First-principles data

## Hg$_4$MgSTeSe$_3$ (#6)
PET-MAD-S 1.6 (machine-learned potential) results
cell volume per atom: 29.5 Å³/atom

## ordered Hf$_{0.8}$Zr$_{0.2}$Fe (#123)
PBEsol results
cell volume per atom: 14.9 Å³/atom

## ZrSc$_3$(0001) slab (#194), 10.1 Å thin film
LDA results
remark: doubtful: it includes the strain energy of another functional's geometry
surface energy γ: 1.46 J/m2

## TiHf$_2$N$_2$ (#12), sulfur dopant on a nitrogen site (next to 5 Hf and 1 Ti), on 1 of 12 sublattice sites
r²SCAN+D3(BJ)-ATM results
density of states N(E) averaged over approximately E$_F$ ± 0.4 eV: 0.400 states/eV per atom

## MoV$_2$S$_6$ (#12), two-dimensional crystal, 2L
r²SCAN+D3(BJ) results
remark: doubtful
density of states N(E) averaged over approximately E$_F$ ± 0.2 eV: 0.351 states/eV per atom

## WSi (#129), germanium dopant on a silicon site, on 1 of 16 sublattice sites
OFR2 results
remark: doubtful: it includes the strain energy of another functional's geometry
substitution energy E$_{sub}$: 0.74 eV

## HgCdAg$_4$Si$_2$Se$_2$Te$_6$ (#8)
MACE-MPA-0+D3(BJ) (machine-learned potential) results
S-wave velocity of the polycrystalline material: 1.290 km s⁻¹
θ$_D$ from the mean sound velocity: 140.5 K

## SnGe$_{14}$C (#156)
HSE06 results
density of states N(E) averaged over approximately E$_F$ ± 0.4 eV: 0.043 states/eV per atom

## CoFe$_4$Si (#123)
r²SCAN+rVV10 results
formation energy: -0.16 eV atom⁻¹

## CdNa$_2$Br$_4$ (#65), rubidium dopant on a sodium site, on 1 of 8 sublattice sites
PBEsol results
calculated largest E$_g$ near the Fermi energy: 3.138 eV
calculated highest occupied to lowest unoccupied eigenvalue gap: 3.138 eV

## SrCaCu2As2 (P-3m1), (11-20) surface, 8.3 Å film
PBEsol results
ionization potential: 3.59 eV

## Al$_2$Co$_3$Mo$_3$ (#155), silicon dopant on an aluminum site, on 1 of 8 sublattice sites
PBEsol results
density of states N(E) averaged over approximately E$_F$ ± 0.4 eV: 0.897 states/eV per atom

## TiNb2Cu (P4mm), (110) surface, 4.6 Å film
HSE06 results
calculated VBM–CBM gap: 0.00 eV

## Hf2ZnC (P63/mmc), (10-10) surface, 8.4 Å film
HSE06 results
remark: doubtful: it includes the strain energy of another functional's geometry
surface energy γ: 2.13 J/m2

## In$_2$AlPdPt$_2$Zr$_3$ (#38)
r2SCAN results
θ$_D$ from the mean sound velocity: 324.5 K

## KCaAs (P4/nmm), (100) surface, 5.1 Å film
HSE03 results
CBM depth below vacuum: 1.68 eV

## SnMg$_7$ (#139), bismuth dopant on a tin site, on 1 of 9 sublattice sites
r2SCAN results
lattice parameter a: 4.457 Å
unit-cell parameter c: 18.22 Å
⟨d$_{NN}$⟩ (dopant site, 12-fold coordination): 3.214 Å
volume change per atom: 0.442 %

## Ca4Zn3In (I4/mmm), (100) surface, 5.2 Å film
r2SCAN results
surface energy γ: 0.69 J/m2

## Ti$_3$Zr$_3$Ge$_2$P (#189)
HSE06 results
density of states N(E) averaged over approximately E$_F$ ± 0.4 eV: 0.287 states/eV per atom

## SrTl2SnCl6 (R3), Cd substituting for Tl (site 2 of 2), 1 in 8
M08-HX results
calculated highest occupied to lowest unoccupied eigenvalue gap: 3.211 eV
net spin magnetic moment per cell: 1 μB
max. atomic spin moment m$_s$: 0.378 μB

## CaCsN$_3$O$_6$ (#146), neutral cesium self-interstitial, 44-atom host supercell
TASK results
net spin magnetic moment per cell: 1 μB
max. atomic spin moment m$_s$: 0.110 μB

## RhGaO4 (I41md)
PBEsol results
remark: without LO-TO splitting
maximum zone-center phonon frequency (no LO-TO splitting): 737 cm-1

## CaSb$_2$O$_4$ (#12), neutral oxygen vacancy (site 4 of 4), 28-atom host supercell, chemical potentials taken from the elemental phases
SevenNet-l3i5+D3(BJ) (machine-learned potential) results
defect formation enthalpy ΔH$_f$: 3.98 eV

## NbTaK$_2$O$_6$ (#8), zirconium dopant on a niobium site, on 1 of 4 sublattice sites
PET-OMat-S+D3(BJ) (machine-learned potential) results
substitution energy E$_{sub}$: -0.95 eV